r2SCAN+rVV10 with HSE06 band edges run on 2H-AgAlO2(10-10)/tetragonal BaHfN2(001) interface finished: valence-band edge of AgAlO2 above that of BaHfN2 = -2.98 eV, conduction-band edge of AgAlO2 above that of BaHfN2 = -2.25 eV
r2SCAN+rVV10 with dielectric-dependent hybrid r2SCAN band edges run on chalcopyrite CuInTe2(110)/zinc-blende ZnTe(110) interface finished: valence-band edge of CuInTe2 above that of ZnTe = 0.60 eV
r2SCAN+rVV10 with HSE06 band edges run on P-4m2 InGaAs2(100) [zincblende (110)] on P4mm BaTiO3(100) finished: valence-band edge of InGaAs2 above that of BaTiO3 = 2.56 eV, conduction-band edge of InGaAs2 above that of BaTiO3 = -0.17 eV
r2SCAN+rVV10 with HSE06 band edges run on tetragonal Bi2O2Te(101)/orthorhombic CaSO4(100) interface finished: valence-band edge of Bi2O2Te above that of CaSO4 = 4.46 eV
r2SCAN+rVV10 with HSE06 band edges run on cubic GaSb(100)/tetragonal BiOF(001) interface finished: valence-band edge of GaSb above that of BiOF = 4.15 eV
DFT-HSE06 run on chalcopyrite CuAlTe2(001)/chalcopyrite ZnSnSb2(100) interface (remark: not checked against measurements) finished: valence-band edge of CuAlTe2 above that of ZnSnSb2 = -0.32 eV, conduction-band edge of CuAlTe2 above that of ZnSnSb2 = 1.43 eV
r2SCAN+rVV10 run on tetragonal ZnGeP2(110)/tetragonal Ga2AsP(112) [zincblende (110)] interface, fit 3 (remark: not checked against measurements) finished: valence-band edge of ZnGeP2 above that of Ga2AsP = -0.15 eV, conduction-band edge of ZnGeP2 above that of Ga2AsP = -0.14 eV
r2SCAN+rVV10 with HSE06 band edges run on cubic PbSe(110)/rhombohedral RbDyS2(10-14) interface (remark: 4f levels left out) finished: valence-band edge of PbSe above that of RbDyS2 = 1.18 eV
r2SCAN+rVV10 with HSE06 band edges run on rhombohedral LaAlO3(11-20)/cubic CdSe(110) interface finished: valence-band edge of LaAlO3 above that of CdSe = -1.80 eV, conduction-band edge of LaAlO3 above that of CdSe = 2.05 eV
r2SCAN+rVV10 with HSE06 band edges run on orthorhombic P(010)/orthorhombic MgGeN2(010) interface finished: valence-band edge of P above that of MgGeN2 = 2.68 eV, conduction-band edge of P above that of MgGeN2 = -1.09 eV
r2SCAN+rVV10 with HSE06 band edges run on rhombohedral Al6Ge5(10-11)/tetragonal MgSiAs2(100) interface finished: valence-band edge of Al6Ge5 above that of MgSiAs2 = 0.70 eV, conduction-band edge of Al6Ge5 above that of MgSiAs2 = -0.25 eV
r2SCAN+rVV10 with HSE06 band edges run on orthorhombic BaSiO3(001)/tetragonal CuGaTe2(110) interface finished: valence-band edge of BaSiO3 above that of CuGaTe2 = -2.93 eV, conduction-band edge of BaSiO3 above that of CuGaTe2 = 2.33 eV